Calculated properties

[r2SCAN+rVV10] Fm-3m Ag(100) on R-3m Ba2NF(10-14): shortest distance across = 2.31 Å, interface dipole = 2.47 eV
[r2SCAN with HSE06 band edges] a-ZrO2 with a HfTi metal gate (remark: a learned potential made the glass; doubtful): hole barrier = 4.22 eV
[r2SCAN+rVV10] bilayer AlSiSe3 (remark: this method failed a lab check: work of separation): work of separation = 0.246 J/m²
[r2SCAN+rVV10 with HSE06 band edges] P-6m2 WC(10-10) on Fm-3m KH(100) (remark: this method failed a lab check: a barrier's change between two metals on one substrate): electron barrier = 3.94 eV, hole barrier = 0.567 eV
[r2SCAN+rVV10 with HSE06 band edges] CaGeN2(001)/Ga2AsP(001) [zincblende (100)] stack: valence offset (film less substrate) = -1.21 eV, conduction offset (film less substrate) = 1.04 eV
[DFT-r2SCAN] GaAs(001)–RuAl interface: interface energy = 1.05 J/m²
[DFT-r2SCAN] tetragonal Sc4Pb2O (I4/mmm): mass that the first step takes up as Al = 5.9 %
[r2SCAN+rVV10] NiAl(110) with a CuAl2(211) overlayer: work of separation = 2.92 J/m², shortest distance across = 2.36 Å, contact potential = -0.585 eV
[r2SCAN with HSE06 band edges] Ag on InAs(001) (remark: this method failed a lab check: a barrier's change between two contacts on one III–V crystal; this method failed a lab check: a barrier's change between two nitrides or other such compounds on Si or Ge): electron barrier = -0.361 eV, hole barrier = 0.610 eV
[r2SCAN+rVV10] CdTe(110) with a PdCu3(110) overlayer (remark: this method failed a lab check: work of separation): work of separation = 1.68 J/m²
[r2SCAN+rVV10] AlSb(111)B with a Ta2N(0001) overlayer: shortest distance across = 2.75 Å, interface dipole = -0.0159 eV
[r2SCAN+rVV10 with HSE06 band edges] MgBr2/PdS2 heterobilayer: electron barrier from the lower sheet into the upper = 1.77 eV
[HSE06 with spin–orbit coupling] Al0.75Ga0.25As–AlAs0.375P0.625 heterointerface, pseudomorphic on Al0.75Ga0.25As(001): electron barrier from the first layer into the second = -0.434 eV, hole barrier from the first layer into the second = 0.333 eV, theoretical first layer's gap = 1.98 eV, theoretical second layer's gap = 1.88 eV
[r2SCAN+rVV10] Si2N2O(110) with a monoclinic HfZrO4(001) [ferroelectric hafnia (100)] overlayer: work of separation = 2.82 J/m², shortest distance across = 1.66 Å, interface dipole = -0.560 eV
[r2SCAN+rVV10 with HSE06 band edges] CdTe(100) covered by LaSe(100) (remark: this method failed a lab check: a barrier's change between two metals on one substrate): electron barrier = -0.339 eV, hole barrier = 1.63 eV
[r2SCAN+rVV10] Ir(111) on LaScO3(010) (orthorhombic perovskite structure): spacing = 2.06 Å
[r2SCAN+rVV10] GaAs(111)B with a Rb2O(111) overlayer: work of separation = 1.31 J/m², shortest distance across = 1.79 Å, interface dipole = -3.42 eV
[r2SCAN+rVV10] Si3Ge(112) [diamond structure (110)] with an Au(111) overlayer (remark: this method failed a lab check: work of separation): work of separation = 2.33 J/m²
[HSE06 with r2SCAN's spin-orbit shift] HfSSe/Mo0.75W0.25Se2 heterobilayer: theoretical lower sheet's gap = 1.78 eV, theoretical upper sheet's gap = 1.41 eV
[r2SCAN+rVV10] 1L GeS supported on Pd(111): unrelaxed work of separation = 1.93 J/m², spacing = 2.03 Å, work function of the contact = 5.33 eV, change of vacuum level on adding the sheet = -1.01 eV
[r2SCAN+rVV10 with HSE06 band edges] LaTaO4(100) covered by Fe(110) (remark: this method failed a lab check: a barrier's change between two metals on one substrate): electron barrier = 0.211 eV, hole barrier = 4.79 eV
[r2SCAN+rVV10] Ba2OTe(001) with a Ru(10-11) overlayer (remark: this method failed a lab check: work of separation): work of separation = 1.11 J/m²
[DFT-r2SCAN] tetragonal MnCoAl (I4mm): bulk modulus = 151 GPa
[r2SCAN+rVV10 with HSE06 band edges] ZnTe(110) covered by NbGe2(0001) (remark: this method failed a lab check: a barrier's change between two metals on one substrate): electron barrier = 1.05 eV, hole barrier = 0.985 eV
[r2SCAN+rVV10] GaAs(111)B with a BaMg2Sb2(0001) overlayer: work of separation = 1.22 J/m², shortest distance across = 2.59 Å, interface dipole = -1.58 eV
[r2SCAN+rVV10] ScAlN2(010) [wurtzite (10-10)] with a LaBO3(101) overlayer: work of separation = 1.73 J/m², shortest distance across = 2.16 Å, interface dipole = 0.0536 eV
[r2SCAN+rVV10] TaNi2(001) with a TaSi2(10-10) overlayer: work of separation = 4.62 J/m², shortest distance across = 2.07 Å, contact potential = -0.575 eV
[DFT-r2SCAN] tetragonal NaPd4Cd8 (I4/mmm), (111) surface plane: surface energy = 0.9 J/m²
[r2SCAN+rVV10 with HSE06 band edges] Pnma SnSe(100) on R-3 La4Ti3O12(0001): valence offset (film less substrate) = 2.38 eV, conduction offset (film less substrate) = -1.14 eV
[r2SCAN+rVV10] SrO2(001) with a SrF2(111) overlayer: work of separation = 0.605 J/m², shortest distance across = 2.54 Å, interface dipole = 0.00896 eV
[r2SCAN+rVV10] YCuO2(10-10) with a PtSi(011) overlayer: shortest distance across = 1.62 Å, interface dipole = 1.70 eV
[r2SCAN+rVV10] hexagonal BN(0001) with a ScN(100) overlayer: work of separation = 0.423 J/m², shortest distance across = 3.29 Å, interface dipole = 0.384 eV